Simulation summary

DFT (LDA) gives an uncharged 180° domain wall in an SnS-type monolayer of Sn2SSe (Sn and S above, Sn and Se below) (started on a row with an upper metal, two walls per 10 cells) (remark: not checked against measurements; the wall may be at a saddle, and functionals differ widely) a wall energy (negative if stripes are preferred) of 9.17 meV/Å, a wall width (from the steepest gradient between rows) of 10.4 Å and a peak polar displacement between the walls as a share of the uniform layer's of 0.90.
DFT-PBEsol predicts that an uncharged 180° domain wall in an NbOI2-type monolayer of NbOFCl (F above, Cl below) (started within a pair of chains, two walls per 2 cells) (remark: not checked against measurements; the wall may be at a saddle, and functionals differ widely) has a wall energy (negative if stripes are preferred) of -0.68 meV/Å and a peak polar displacement between the walls as a share of the uniform layer's of 1.03.
DFT (LDA) predicts that a neutral 180° domain wall in SnS-type monolayer PbGeS2 with Ge and S on top and Pb and S at the bottom (started on a row with a lower metal, two walls per 10 cells) (remark: not checked against measurements; the wall may be at a saddle, and functionals differ widely) has a wall energy (negative if stripes are preferred) of 40.76 meV/Å, a wall width (from the steepest gradient between rows) of 4.2 Å and a peak polar displacement between the walls as a share of the uniform layer's of 1.03.